According to rSCAN, a sheet of MoSSe (both in-plane lattice constants changed by +1%) has a conduction-band effective mass of 0.45 m₀. At the r²SCAN level, RbCa2AsSe (space group I-4m2) shows a conduction-band effective mass of 0.30 m₀. According to AM05, calcium zirconium oxide (CaZrO3) (space group #99) has a conduction-band effective mass of 0.66 m₀. At the PBE+D3(BJ) level, PbTiN2 (space group P3m1) shows a conduction-band effective mass of 0.47 m₀. According to GGA-PBE, beryllium zinc cadmium oxide (Be2ZnCdO4) (space group #6) (-1.5% uniaxial deformation along [100]) has a conduction-band effective mass of 0.31 m₀. According to revPBE, Ga2Al2SnO8 (space group C2/m) (+3% uniaxial strain along [001]) has a conduction-band effective mass of 0.30 m₀. According to GGA-PBE, elpasolite Cs2NaBiF6 (space group #225) (constrained to the Cs2NaYF6 lattice) has a conduction-band effective mass of 8.77 m₀. According to PBEsol+D3, LuInGa2O6 (space group R3) (+0.8% biaxial strain in the (0001) plane) has a conduction-band effective mass of 0.25 m₀. According to GGA-PBEsol, cesium gold chloride (CsAu2Cl3) (space group #63) has a conduction-band effective mass of 0.59 m₀. According to PBE+D3, Sn2Ge3SiN8 (space group #5) ((001)-plane biaxial strain: +2.4%) has a conduction-band effective mass of 0.16 m₀. According to r²SCAN, cadmium mercury zinc sulfide (Cd2HgZnS4) (space group #156) ((0001)-plane biaxial strain: -1.6%) has a conduction-band effective mass of 0.13 m₀. According to revPBE, titanium zirconium oxide (TiZr2O6) (space group #71) (remark: doubtful) has a conduction-band effective mass of 2.24 m₀. According to GGA-PBE, barium strontium titanium oxide (BaSrTi2O6) (space group #123) (+1% uniaxial deformation along [001]) has a conduction-band effective mass of 0.60 m₀. At the GGA-PBEsol level, anti-Ruddlesden-Popper Ca4Sb2O (space group #139) ((001)-plane biaxial strain: +0.8%) shows a conduction-band effective mass of 0.21 m₀. According to GGA-PBE, indium gallium aluminum oxide (InGa2AlO6) (space group #146) (biaxially strained by +1.5% in the (0001) plane, cell otherwise fixed) has a conduction-band effective mass of 0.22 m₀. According to r²SCAN, tungsten molybdenum oxide (WMoO6) (space group #74) (remark: doubtful) has a conduction-band effective mass of 0.26 m₀. According to LDA, potassium silver chloride (KAgCl2) (space group #164) has a conduction-band effective mass of 0.35 m₀. At the GGA-PBEsol level, potassium lithium selenide (KLiSe2) (space group #194) shows a conduction-band effective mass of 0.52 m₀. According to GGA-PBE, defect stannite ZnIn2Se4 has a conduction-band effective mass of 0.11 m₀. At the r²SCAN level, B2PN (space group #115) ((001)-plane biaxial strain: -0.8%) shows a conduction-band effective mass of 0.30 m₀. According to r²SCAN, Sn2ScTaO6 (space group Fm-3m) (at 5 GPa) has a conduction-band effective mass of 0.26 m₀. According to GGA-PBE, GaAl2N2P (space group #4) (constrained to the GaAl2N2As lattice) has a conduction-band effective mass of 0.21 m₀. According to LDA, Li4NCl (space group #166) has a conduction-band effective mass of 0.42 m₀. According to PBE+D3(BJ), LiSbO2 (space group #156) (under 2 GPa pressure) (remark: doubtful) has a conduction-band effective mass of 1.68 m₀.